According to PBEsol+SOC, KNaIn2I3Br (Pm) (remark: doubtful: it includes the strain energy of another functional's geometry) has an enthalpy of mixing ΔH_mix from the P2/m end members KNaIn2I4 and KNaIn2Br4 of 8.477 meV/atom.